Q: What does r²SCAN give for Li2MgIn(110) surface (Fm-3m) (film 7.0 angstroms in thickness)?
A: The density of states within about 0.2 eV of the Fermi level is 0.424 states/eV per atom.

Q: What does WC give for MnNi2Zn(100) surface (I4/mmm) (film 3.7 angstroms in thickness)?
A: The density of states within about 0.2 eV of the Fermi level is 0.642 states/eV per atom, the spin polarisation near the Fermi level is -18.00 % and the largest spin moment on one atom is 4.043 μB.

Q: What does WC give for NbV2(10-10) surface (P6_3/mmc) (film 4.4 angstroms in thickness)?
A: The density of states within about 0.2 eV of the Fermi level is 1.792 states/eV per atom.

Q: What does HISS give for Mn2Zn5(001) surface (C2/c) (film 10.2 angstroms in thickness) (remark: not the ground state)?
A: The density of states within about 0.2 eV of the Fermi level is 0.304 states/eV per atom, the spin polarisation near the Fermi level is -20.11 % and the largest spin moment on one atom is 4.575 μB.

Q: What does HSE06 give for HfNi2B2 (I4/mmm)?
A: The density of states within about 0.2 eV of the Fermi level is 0.355 states/eV per atom.

Task: estimate the r²SCAN result for a (100)-cut slab of Mg3Hf2TiN6 (thickness ≈ 13 Å, indices referred to the ordered cell, Mn substituted for the outermost Mg).
Answer: density of states within about 0.2 eV of the Fermi level 0.193 states/eV per atom, spin polarisation near the Fermi level 30.03 % and largest spin moment on one atom 4.064 μB

Q: What does HSE06 give for a (11-20)-cut slab of Pt2ZnGe2 (thickness ≈ 9 Å, indices referred to the ordered cell, Pd substituted for the outermost Pt)?
A: The density of states within about 0.2 eV of the Fermi level is 0.243 states/eV per atom.

Task: estimate the r²SCAN result for V7W2Mo2(100) surface (C2/m) (film 16.2 angstroms in thickness).
Answer: density of states within about 0.2 eV of the Fermi level 1.036 states/eV per atom